{"compound": "(11-20) MnSe surface", "space_group": "P63/mmc", "system": "film 5.6 angstroms in thickness", "method": "HSE06", "remark": "not the ground state", "total magnetic moment per atom [μB/atom]": 2.50}
{"compound": "Ge5Se6", "space_group": "C2/m", "method": "PBEsol", "DOS within ~0.4 eV of E_F [states/eV per atom]": 0.414}